First-principles data

[ωB97M-V//PBE0-D3(BJ)] gas-phase reaction WO2Cl2 + H2O → WO2Cl(OH) + HCl (remark: not checked against measurements): reaction enthalpy at 298 K = 11.6 kJ/mol, reaction free energy at 298 K and 1 bar = 10 kJ/mol, reaction free energy at 500 K and 1 bar = 8 kJ/mol, reaction free energy at 700 K and 1 bar = 6 kJ/mol
[rev-vdW-DF2//PBE0-D3(BJ)] the gas-phase reaction CH3C(CH3)NC(CH3)O → CH3C(CH3)NCO + CH3: reaction enthalpy at 298 K = 288.6 kJ/mol
[PBE0-D3(BJ)] gas-phase reaction GaH2(NEt2) → GaH + HNEt2 (remark: not checked against measurements): reaction enthalpy at 298 K = 111.6 kJ/mol, ΔS_rxn at 298 K and 1 bar = 145 J/(mol K)
[r²SCAN-D4//ωB97X-D3(BJ)] the gas-phase oxidative addition Ru(Me-amd)2(CO) + NH3 → RuH(Me-amd)2(NH2)(CO), Me-amd: N,N'-dimethylacetamidinate (remark: the same calculation in ωB97M-V missed its lab check on transition metals' reaction enthalpies; a species has a lower, rearranged form): enthalpy of reaction at 298 K = 33.2 kJ/mol
[PW6B95-D3(BJ)//ωB97X-D3(BJ)] reaction ScCl₃(g) + SiHCl₃(g) → Sc(SiCl₃)Cl₂(g) + HCl(g) (remark: not checked against measurements): enthalpy of reaction at 298 K = 140.5 kJ/mol
[PW6B95-D3(BJ)//ωB97X-D3(BJ)] gas-phase ligand exchange between Ga(CH₃)₃ and AlH₃ to form GaH(CH₃)₂ and AlH₂(CH₃) (remark: not checked against measurements): enthalpy of reaction at 298 K = -12.8 kJ/mol
[PBE0-D3(BJ)//ωB97X-D3(BJ)] protolytic elimination of HCl from MoOCl₄ + N₂H₄ to form MoO(NH₂NH)Cl₃ in the gas phase (remark: the same calculation in ωB97M-V missed its lab check on transition metals' reaction enthalpies): enthalpy of reaction at 298 K = -54.4 kJ/mol
[CCSD(T)//ωB97X-D3(BJ)] the gas-phase oxidative addition Rh(EtCp) + H2 → RhH2(EtCp) (remark: the same calculation in ωB97M-V missed its lab check on transition metals' reaction enthalpies): enthalpy of reaction at 298 K = -142.1 kJ/mol
[PW6B95-D3(BJ)//ωB97X-D3(BJ)] reaction TiCl₄(g) + Si₂H₆(g) → Ti(SiH₃)Cl₃(g) + SiH₃Cl(g) (remark: not checked against measurements): enthalpy of reaction at 298 K = 67.2 kJ/mol
[RPBE//PBE0-D3(BJ)] gas-phase reaction CF2CCHC(CF2)OH → CF2CCCCF2 + H2O (remark: not checked against measurements): reaction enthalpy at 298 K = 76.0 kJ/mol
[r²SCAN-D4//ωB97X-D3(BJ)] gas-phase oxidative addition Pt(CH3)2(cod) + CH4 → PtH(CH3)3(cod), cod: 1,5-cyclooctadiene (remark: the same calculation in ωB97M-V missed its lab check on transition metals' reaction enthalpies; the path may end in a higher isomer of the product): enthalpy of reaction at 298 K = 127.0 kJ/mol
[ωB97M-V//ωB97X-D3(BJ)] gas-phase abstraction Ru(EtCp)(dmpd) + H → Ru(cyclo[C(CHCH3)CHCHCHCH])(dmpd) + H2, dmpd: 2,4-dimethylpentadienyl (remark: this method missed its lab check on transition metals' reaction enthalpies): enthalpy of reaction at 298 K = -52.1 kJ/mol, Gibbs free energy of reaction at 100 °C and 1 bar = -64.7 kJ/mol, Gibbs free energy of reaction at 200 °C and 1 bar = -68.1 kJ/mol, Gibbs free energy of reaction at 300 °C and 1 bar = -71.6 kJ/mol, Gibbs free energy of reaction at 400 °C and 1 bar = -75.1 kJ/mol
[r²SCAN-D4//PBE0-D3(BJ)] gas-phase reaction Ga(NEt2)3 + H2O → Ga(NEt2)2(OH) + HNEt2 (remark: not checked against measurements): reaction enthalpy at 298 K = -27.9 kJ/mol
[r²SCAN-D4//ωB97X-D3(BJ)] gas-phase reaction Si(CH3)3(N(CH3)2) + Si(O)(OSiH3)3 → Si(CH2)(CH3)2(N(CH3)2) + Si(OH)(OSiH3)3, second reactant: a molecular model of a non-bridging oxygen, which is an Si-O radical; surface modeled: silica (remark: not checked against measurements): enthalpy of reaction at 298 K = -87.4 kJ/mol
[CCSD(T)//ωB97X-D3(BJ)] the gas-phase reaction HfCl4 + SiH3NHSiH3 → Hf(N(SiH3)2)Cl3 + HCl, second reactant: a molecular model of an imide bridge; surface modeled: silicon nitride (remark: not checked against measurements): enthalpy of reaction at 298 K = 49.4 kJ/mol
[ωB97M-V//PBE0-D3(BJ) in PySCF] gas-phase reaction SiPh(OMe)3 + NH3 → SiPh(NH2)(OMe)2 + MeOH (remark: not checked against measurements): reaction enthalpy at 298 K = 45.9 kJ/mol